Simulation summary

formula & space group & system & theory & result \\
\hline
Li₂HfI₆ & P3̄1m & - & LDA & lowest optical phonon at the zone centre (negative if imaginary) 47.67 cm⁻¹ \\
ScMnAsO & P4/nmm & - & CHGNet 0.3.0 (machine-learned potential) & lowest optical phonon at the zone centre (negative if imaginary) -41.55 cm⁻¹ \\
Ti6Mn3Al2Tl & Cmmm & - & PBEsol & lowest optical phonon at the zone centre (negative if imaginary) 96.80 cm⁻¹ \\
ZrTiPd & P4/nmm & biaxial ε∥ = +1.6%, (001) plane & PBEsol & lowest optical phonon at the zone centre (negative if imaginary) 87.95 cm⁻¹ \\
Hf₃Sc₂Zn & P4/mmm & - & PET-OMat-S (machine-learned potential) & lowest optical phonon at the zone centre (negative if imaginary) 58.05 cm⁻¹ \\
Ga₃AlSb₃N & Pmm2 & - & HSE06 & lowest optical phonon at the zone centre (negative if imaginary) 50.88 cm⁻¹ \\
GaAlBP₃ & Imm2 & - & PBEsol & lowest optical phonon at the zone centre (negative if imaginary) 106.5 cm⁻¹ \\
B7P2Bi3Sb2 & R3m & at 7.5 GPa & r²SCAN & lowest optical phonon at the zone centre (negative if imaginary) 42.94 cm⁻¹ \\
IrRhZnAl & F4̄3m & biaxial ε∥ = -1.6%, (110) plane & PBEsol & lowest optical phonon at the zone centre (negative if imaginary) 175.4 cm⁻¹ \\
VPt₃ & Pm3̄m & -1.5% strain applied along the [001] axis & r²SCAN & lowest optical phonon at the zone centre (negative if imaginary) 111.6 cm⁻¹ \\
B2 PdCu & Pm3̄m & biaxial ε∥ = -1%, (111) plane & HISS & lowest optical phonon at the zone centre (negative if imaginary) 205.9 cm⁻¹ \\
ZnZrIrNi & F4̄3m & in the unit cell of MgZrIrNi & PBEsol & lowest optical phonon at the zone centre (negative if imaginary) 117.4 cm⁻¹ \\
LiAgSe & P6₃/mmc & - & PET-MAD-S 1.6 (machine-learned potential) & lowest optical phonon at the zone centre (negative if imaginary) -79.36 cm⁻¹ \\
NbRuNiAl & I-4m2 & at 2 GPa & PET-OMat-S (machine-learned potential) & lowest optical phonon at the zone centre (negative if imaginary) 155.0 cm⁻¹ \\
MoIr₂Cu & P4/mmm & - & PET-OMat-S (machine-learned potential) & lowest optical phonon at the zone centre (negative if imaginary) 101.2 cm⁻¹ \\
AsAt₃ & R3̄ & external pressure of 6 GPa & rVV10 & lowest optical phonon at the zone centre (negative if imaginary) 39.90 cm⁻¹ \\
SnZrCl₆ & R3̄ & +1.6% strain along [0001], no Poisson relaxation & LDA & lowest optical phonon at the zone centre (negative if imaginary) 51.82 cm⁻¹ \\
MgZn₂SSe₂ & I4̄m2 & biaxial ε∥ = +3%, (100) plane & PBEsol & lowest optical phonon at the zone centre (negative if imaginary) 63.55 cm⁻¹; mean lattice thermal conductivity at 300 K 10.74 W/(m K); lattice thermal conductivity across the c axis at 300 K 12.21 W/(m K); mean lattice thermal conductivity at 300 K with a single isotope of each element 11.14 W/(m K) \\
BeZnGe2As4 & I-4 & +0.5% uniaxial strain along [110] & SevenNet-l3i5+D3(BJ) (machine-learned potential) & lowest optical phonon at the zone centre (negative if imaginary) 70.26 cm⁻¹ \\
Co₃Si & P6₃/mmc & +2.4% strain applied along the [0001] axis & GFN1-xTB (tight binding) & lowest optical phonon at the zone centre (negative if imaginary) 117.3 cm⁻¹ \\
GaAlB₂Sb₄ & Cm & - & PET-MAD-S 1.6 (machine-learned potential) & lowest optical phonon at the zone centre (negative if imaginary) 61.08 cm⁻¹ \\
CSe & Pnma & external pressure of 0.5 GPa & HSE06+D3 & lowest optical phonon at the zone centre (negative if imaginary) -29.71 cm⁻¹ \\
Cu₃TaS₂Te₂ & Cmm2 & +3% strain along [010], no Poisson relaxation & r²SCAN & lowest optical phonon at the zone centre (negative if imaginary) 69.30 cm⁻¹; mean electronic relative permittivity 6.998; long-wavelength refractive index (mean over directions) 2.646 \\
NaCa₂SbO & P4/mmm & - & PBEsol & lowest optical phonon at the zone centre (negative if imaginary) 124.0 cm⁻¹ \\